First-principles data

1. tetragonal BaCdSbF (space group P4/nmm, tetragonal), holes: r2SCAN+SOC (remark: The undoped crystal's own electrons and holes change the coefficient by 10 μV/K or more up to 10¹⁹ per cm³ at 600 K and up to 10¹⁹ at 900 K, and the second set's often at heavier doping and lower temperature too. Those values, of which some even have their sign reversed, hang on the gap, and on giving electrons and holes the same relaxation time. r2SCAN usually makes a gap too narrow. HSE06 gives these bands a gap of 0.65 eV) Seebeck coefficient at 600 K (doping 1e+18 per cm³) 59 μV/K, Seebeck coefficient at 600 K (doping 1e+19 per cm³) 326 μV/K, Seebeck coefficient at 600 K (doping 1e+20 per cm³) 160 μV/K, Seebeck coefficient at 600 K (doping 1e+21 per cm³) 69 μV/K
2. trigonal Ag2Hf(PO4)2 (space group P-3, trigonal), holes: r2SCAN+SOC (remark: The holes are so heavy that they may hop rather than move in bands, which the calculation assumes) Seebeck coefficient at 600 K (doping 1e+18 per cm³) 845 μV/K, Seebeck coefficient at 600 K (doping 1e+19 per cm³) 646 μV/K, Seebeck coefficient at 600 K (doping 1e+20 per cm³) 448 μV/K, Seebeck coefficient at 600 K (doping 1e+21 per cm³) 248 μV/K
3. monoclinic zinc borate phosphate (space group Cm, monoclinic), electrons in the conduction band: HSE06+SOC Seebeck coefficient at 600 K (doping 1e+18 per cm³) -480 μV/K, Seebeck coefficient at 600 K (doping 1e+19 per cm³) -285 μV/K, Seebeck coefficient at 600 K (doping 1e+20 per cm³) -114 μV/K
4. trigonal Zr2N2S (space group P-3m1, trigonal), electrons in the conduction band: HSE06+SOC Seebeck coefficient at 600 K (doping 1e+18 per cm³) -537 μV/K, Seebeck coefficient at 600 K (doping 1e+19 per cm³) -341 μV/K, Seebeck coefficient at 600 K (doping 1e+20 per cm³) -158 μV/K, Seebeck coefficient at 600 K (doping 1e+21 per cm³) -45 μV/K
5. trigonal Ca2MgO3 (space group P-3m1, trigonal), holes: HSE06+SOC Seebeck coefficient at 600 K (doping 1e+18 per cm³) 711 μV/K, Seebeck coefficient at 600 K (doping 1e+19 per cm³) 514 μV/K, Seebeck coefficient at 600 K (doping 1e+20 per cm³) 323 μV/K, Seebeck coefficient at 600 K (doping 1e+21 per cm³) 162 μV/K
6. rhombohedral ordered BaTe0.5Se0.5 (space group R-3m, rhombohedral), electrons in the conduction band: HSE06+SOC Seebeck coefficient at 600 K (doping 1e+18 per cm³) -580 μV/K, Seebeck coefficient at 600 K (doping 1e+19 per cm³) -382 μV/K, Seebeck coefficient at 600 K (doping 1e+20 per cm³) -194 μV/K, Seebeck coefficient at 600 K (doping 1e+21 per cm³) -60 μV/K
7. Zr2Ni2GaSb (space group I-42d), electrons: HSE06+SOC Seebeck coefficient at 600 K (doping 1e+18 per cm³) -593 μV/K, Seebeck coefficient at 600 K (doping 1e+19 per cm³) -425 μV/K, Seebeck coefficient at 600 K (doping 1e+20 per cm³) -234 μV/K, Seebeck coefficient at 600 K (doping 1e+21 per cm³) -77 μV/K
8. tetragonal RbSb4F13 (space group I4/m, tetragonal), electrons in the conduction band: r2SCAN+SOC Seebeck coefficient at 600 K (doping 1e+18 per cm³) -706 μV/K, Seebeck coefficient at 600 K (doping 1e+19 per cm³) -508 μV/K, Seebeck coefficient at 600 K (doping 1e+20 per cm³) -311 μV/K, Seebeck coefficient at 600 K (doping 1e+21 per cm³) -123 μV/K
9. orthorhombic aluminium orthovanadate (space group C2221, orthorhombic), electrons in the conduction band: HSE06+SOC Seebeck coefficient at 600 K (doping 1e+18 per cm³) -809 μV/K, Seebeck coefficient at 600 K (doping 1e+19 per cm³) -610 μV/K, Seebeck coefficient at 600 K (doping 1e+20 per cm³) -412 μV/K, Seebeck coefficient at 600 K (doping 1e+21 per cm³) -216 μV/K
10. luzonite-type In0.25Ga0.75P (space group P-43m, cubic), holes: HSE06+SOC Seebeck coefficient at 600 K (doping 1e+18 per cm³) 624 μV/K, Seebeck coefficient at 600 K (doping 1e+19 per cm³) 427 μV/K, Seebeck coefficient at 600 K (doping 1e+20 per cm³) 238 μV/K, Seebeck coefficient at 600 K (doping 1e+21 per cm³) 85 μV/K
11. Er2MgGe2 (space group P4/mbm), electrons: r2SCAN+SOC (remark: The undoped crystal's own electrons and holes change the coefficient by 10 μV/K or more up to 10²¹ per cm³ at 300 K, up to 10²¹ at 600 K and up to 10²¹ at 900 K, and the second set's often at heavier doping and lower temperature too. Those values, of which some even have their sign reversed, hang on the overlap, and on giving electrons and holes the same relaxation time. r2SCAN can close a real gap. In the DFT code and without spin-orbit coupling, HSE06 gives these bands no gap) Seebeck coefficient at 600 K (doping 1e+18 per cm³) 4 μV/K, Seebeck coefficient at 600 K (doping 1e+19 per cm³) 4 μV/K, Seebeck coefficient at 600 K (doping 1e+20 per cm³) 4 μV/K, Seebeck coefficient at 600 K (doping 1e+21 per cm³) 5 μV/K
12. Sr2GaGeN (space group P21/m), holes: r2SCAN+SOC (remark: The undoped crystal's own electrons and holes change the coefficient by 10 μV/K or more up to 10¹⁸ per cm³ at 300 K, up to 10¹⁹ at 600 K and up to 10²⁰ at 900 K, and the second set's often at heavier doping and lower temperature too. Those values hang on the gap, and on giving electrons and holes the same relaxation time. r2SCAN usually makes a gap too narrow. HSE06 gives these bands a gap of 0.50 eV) Seebeck coefficient at 600 K (doping 1e+18 per cm³) 142 μV/K, Seebeck coefficient at 600 K (doping 1e+19 per cm³) 219 μV/K, Seebeck coefficient at 600 K (doping 1e+20 per cm³) 152 μV/K, Seebeck coefficient at 600 K (doping 1e+21 per cm³) 33 μV/K
13. trigonal WMo2Te4Se2 (space group P3m1, trigonal), holes: HSE06+SOC Seebeck coefficient at 600 K (doping 1e+18 per cm³) 572 μV/K, Seebeck coefficient at 600 K (doping 1e+19 per cm³) 402 μV/K, Seebeck coefficient at 600 K (doping 1e+20 per cm³) 209 μV/K, Seebeck coefficient at 600 K (doping 1e+21 per cm³) 87 μV/K
14. tetragonal Cu2InGaSe4 (space group I-4, tetragonal), holes: HSE06+SOC Seebeck coefficient at 600 K (doping 1e+18 per cm³) 625 μV/K, Seebeck coefficient at 600 K (doping 1e+19 per cm³) 429 μV/K, Seebeck coefficient at 600 K (doping 1e+20 per cm³) 244 μV/K, Seebeck coefficient at 600 K (doping 1e+21 per cm³) 108 μV/K
15. AlB2-type magnesium diboride (space group P6/mmm, hexagonal), electrons in the conduction band: r2SCAN+SOC (remark: The undoped crystal's own electrons and holes change the coefficient by 10 μV/K or more up to 10²¹ per cm³ at 300 K, up to 10²¹ at 600 K and up to 10²¹ at 900 K, and the second set's often at heavier doping and lower temperature too. Those values, of which some even have their sign reversed, hang on the overlap, and on giving electrons and holes the same relaxation time. r2SCAN can close a real gap. HSE06 gives these bands no gap) Seebeck coefficient at 600 K (doping 1e+18 per cm³) 5 μV/K, Seebeck coefficient at 600 K (doping 1e+19 per cm³) 5 μV/K, Seebeck coefficient at 600 K (doping 1e+20 per cm³) 5 μV/K, Seebeck coefficient at 600 K (doping 1e+21 per cm³) 6 μV/K
16. zinc blende ZnS, holes: r2SCAN+SOC Seebeck coefficient at 600 K (doping 1e+18 per cm³) 686 μV/K, Seebeck coefficient at 600 K (doping 1e+19 per cm³) 488 μV/K, Seebeck coefficient at 600 K (doping 1e+20 per cm³) 293 μV/K, Seebeck coefficient at 600 K (doping 1e+21 per cm³) 120 μV/K